{"compound": "SiH3SiHSiH3 adsorption on the Ru/Si-terminated CsCl-type RuSi(110) surface bearing 12.3 O per nm²", "system": "slab cell with a surface area of 0.97 nm²", "method": "optB88-vdW//rev-vdW-DF2", "remark": "the same calculation in rev-vdW-DF2 missed its lab check on clean surfaces; the surface itself rearranges; the layer rearranges into a lower form than its reference; a bond is so stretched that an adsorbate may be little more than its pieces; an adsorbed state may be short-lived; the search may have missed a lower arrangement of the layer; may include a further rebuilding of the surface; the clean surface was searched harder than the layer", "change in adsorption energy from the clean surface (positive if weaker) [eV]": 1.89}
{"compound": "β-Si3N4(0001) with 6.0 NH2 and 6.0 NH per nm²", "system": "C atom (in a molecule with no bond to the surface; bonded to 3 H and C; one of 3 alike) of intact adsorbed tBuCOOH, coverage 0.67 per nm²", "method": "r2SCAN ΔSCF on r2SCAN+rVV10 geometries", "remark": "its lab check passed, but had no case like this", "core-level C 1s binding energy (from the vacuum level of the adsorbate-free surface, calibrated to one measured line) [eV]": 288.85}
{"compound": "wurtzite AlN", "space_group": "P63mc, hexagonal", "system": "oxygen incorporated on the nitrogen sublattice adjacent to scandium incorporated on the aluminum sublattice, spin-1/2 center with charge 0 and roughly C1 symmetry", "method": "DFT-HSE06", "net spin on all the Al atoms [electrons]": 0.34, "net spin on all the N atoms [electrons]": 0.21, "net spin on all the O atoms [electrons]": 0.07, "net spin on all the Sc atoms [electrons]": 0.38}
{"compound": "CoCp(CO)2 adsorbed on bare TiN(111), ending in Ti", "system": "molecular adsorption, coverage 1.08 nm⁻²", "method": "rev-vdW-DF2", "remark": "the same calculation in r2SCAN+rVV10 missed its lab check; partly dissociated, with a bond stretched by over 18%", "adsorption energy (negative if bound) [eV]": -7.69}